DFT results

[r2SCANh] monoclinic TaMoO₄ (P2/c): mean atomic volume = 11.7 Å³ per atom